First-principles data

When AgHgPO$_4$ [No. 7] is calculated with r²SCAN (remark: doubtful: two programs disagree under PBEsol), the harmonic mean of the directional hole effective masses is 3.144 mₑ.
When ordered Ta$_{0.75}$Nb$_{0.25}$NiGa [No. 215] is calculated with rSCAN, the harmonic mean of the directional hole effective masses is 0.212 mₑ.
We ran vdW-DF-cx on BaCa$_2$S$_3$ [No. 164] and found that its harmonic mean of the directional hole effective masses is 0.522 mₑ.
We ran GGA-PBEsol on LiZn$_2$AlSe$_4$ [No. 121] and found that its harmonic mean of the directional hole effective masses is 0.432 mₑ, its Voigt–Reuss–Hill shear modulus is 22.83 GPa, its Hill-averaged Young's modulus is 59.75 GPa, its C$_{11}$ is 71.15 GPa and its C$_{12}$ is 40.39 GPa.
When PNbO$_4$ [No. 63] is calculated with EV93, the harmonic mean of the directional hole effective masses is 1.717 mₑ.
When Ca$_3$PbF$_8$ [No. 221] is calculated with r²SCAN, the harmonic mean of the directional hole effective masses is 2.272 mₑ, the Voigt–Reuss–Hill shear modulus is 37.47 GPa, the Hill-averaged Young's modulus is 98.27 GPa, the highest zone-center phonon frequency of the computed cell is 397.1 cm-1, the formation energy referenced to the Fm-3m phases of CaF$_2$ and PbF$_2$ is 18.47 meV per atom and the Voigt-Reuss-Hill Poisson ratio ν$_{VRH}$ is 0.311.
When CdSiTeO$_6$ [No. 149] is calculated with r²SCAN (remark: doubtful), the harmonic mean of the directional hole effective masses is 1.166 mₑ.
When MoW$_2$N$_6$ [No. 21] is calculated with r²SCAN+D3(BJ) (remark: doubtful), the harmonic mean of the directional hole effective masses is 0.775 mₑ.